Calculated properties

NaBa2CuO4 (space group I4/mmm) was studied in r²SCAN+rVV10 with independent particles and HSE06's gap, where absorption reaches 1 per μm (remark: by direct transitions alone, 0.54 eV above the indirect gap), where its photon energy at which the absorption coefficient reaches 1 μm⁻¹ equals 2.83 eV.
Within HSE06, the sodium hafnium selenide Na2HfSe3 (space group C2/m) is found to have a calculated band gap Eg of 2.38 eV.
sodium metaplumbate (space group C2/m) was studied in r2SCAN, where its density equals 6.41 g/cm³, its formation energy with respect to competing phases equals -109 meV per atom and its cohesive energy (E_coh) equals 3.74 eV/atom.
Within r²SCAN with independent particles and HSE06's gap, the potassium copper titanium sulfide KCuTiS3 (space group Pnma) is found to have a maximum theoretical power conversion efficiency (PCE) of a solar absorber layer 50 nm thick of 12.6 %.